First-principles data

When orthorhombic Ba4BiSbO in Cmcm, No. 63 is calculated with r2SCAN+rVV10, the atomic volume is 36.4 Å³ per atom.
We ran r2SCAN meta-GGA on Li2WSiN4 in I-4 and found that its effective hole mass parallel to the ab plane is 2.9 mₑ and its effective hole mass along the crystallographic c axis is 1.3 mₑ.
When the 99Ru Mössbauer spectrum of orthorhombic MoRuB in Pnma, No. 62 is calculated with r2SCAN meta-GGA, the Ru Mössbauer isomer shift with respect to ruthenium metal is -0.05 mm/s, the quadrupole coupling eQV_zz at the Ru site is -0.68 mm/s, the Vzz(Ru) is -8.75 ×10²¹ V/m² and the asymmetry parameter of the electric field gradient at Ru is 0.39.
When monoclinic BiGaCr2S6 in P2_1/m, No. 11 is calculated with r2SCAN meta-GGA, the per-atom electron population of the occupied Cr(3d) states is 4.7, the occupied Cr 3d band centre relative to the VBM is -2.14 eV, the per-atom electron population of the occupied S(3p) states is 4.6 and the occupied S 3p band centre relative to the VBM is -2.84 eV.
When tetragonal TiPd2Cu in P4/mmm, No. 123 is calculated with r2SCAN meta-GGA, the per-atom electron population of the occupied Ti(3d) states is 2.7, the EF-referenced center of mass of the occupied Ti 3d partial DOS is -2.76 eV, the per-atom electron population of the occupied Pd(4d) states is 9.3, the EF-referenced center of mass of the occupied Pd 4d partial DOS is -3.87 eV, the per-atom electron population of the occupied Cu(3d) states is 9.8 and the EF-referenced center of mass of the occupied Cu 3d partial DOS is -2.76 eV.
We ran r2SCAN + spin-orbit coupling on trigonal KScVCl6 in P-31c, No. 163 and found that its orbital moment μL of V for spins parallel to the c axis is -0.024 μ_B and its μ_orb of V (spins ∥ [1 −1 0]) is -0.024 μ_B.
When rhombohedral YHfN2 in R-3m, No. 166 is calculated with r2SCAN meta-GGA, the small-sphere absorption in water over the 400–700 nm range is 46 μm²/μm³ and the small-sphere absorption in water over the 700–1350 nm range is 2.9 μm²/μm³.
We ran r2SCAN+U on monoclinic VO2Te in C2/m, No. 12 and found that its lightness (L*) is 81, its CIELAB a* is 0.00, its CIELAB yellow-blue coordinate b* is 1 and its CIELAB chroma is 1.